Computed values

PdIn intermetallic (Pm3̄m, cubic)
functional: HSE06
average volume per atom: 17.5 Å³ per atom

MgCN2 (Pnma)
functional: HSE06
average volume per atom: 10.6 Å³ per atom